[r2SCAN meta-GGA] Si: silicon with 1 B and 1 F added, and 3 Si removed, in charge state −1, structure a322f1: E_rel (start = 0) = 0.01 eV